* YCa₂I₆ [P2/m]: r2SCAN+rVV10 (remark: the crystal is unstable) iodine loss energy referenced to the elemental solid 2.09 eV per I atom
* MnF₄ [P-1]: r2SCAN+U crystal density 3.72 g cm⁻³
* PtB₃ [I4/mmm]: DFT-PBE crystal density 9.18 g cm⁻³, cohesion energy 5.72 eV/atom, Fermi-level density of states 0.37 per eV per atom
* In₇Zr₂Mg [P4/m]: DFT-r2SCAN net magnetic moment μ 0.00 Bohr magnetons per atom
* Li2Cr2Si2O11 [P1], compare: mixture: LDA against the same mixture LDA energy relative to the mixture of competing phases 16 meV/atom
* Bi2PdO4 [I4mm]: r2SCAN+rVV10 formation energy -0.97 eV/atom
* MoFeO₃ [Pnma], element: Mo: PBEsol+U+V (U and V by linear response) largest magnetic moment on any atom calculated with PBEsol+U+V 3.37 μ_B
* Cs₆OCl₄ [R-3c]: r2SCAN+rVV10 formation energy -2.03 eV/atom
* Li₁₈Ge₄O₁₇ [I-4]: DFT-r2SCAN crystal density 3.08 g cm⁻³, decomposition energy ΔEd (compound minus competing phases) 54 meV/atom, cohesion energy 4.45 eV/atom
* Au₂PbSe₂ [I4₁/amd]: r2SCAN+rVV10 crystal density 9.88 g cm⁻³, decomposition energy ΔEd (compound minus competing phases) 96 meV/atom, cohesion energy 3.43 eV/atom
* Bi₃TlO₄Br₄ [Amm2]: DD-r2SCANH with spin-orbit coupling computed band gap 2.13 eV
* Ru₆UGdC₂ [Fm-3m]: DFT-r2SCAN shear modulus of elasticity 119 GPa, E 306 GPa